DFT results

Compound	Space group	Theory	Result
SnCu₂Tl₂S₄	Ibam	r²SCAN+rVV10	elongation of the Wulff shape 1.02; equilibrium crystal shape (ECS) flatness 1.15; largest {hkl} Wulff area fraction 23 %; area-averaged γ of the equilibrium crystal shape (ECS) 0.376 J m-2; formation energy of a 5-nanometer particle -0.346 eV per atom; Wadell sphericity of the Wulff polyhedron 0.93
K3Au3Sb2	R-3m	DFT-r2SCAN	calculated bandgap energy 1.2 eV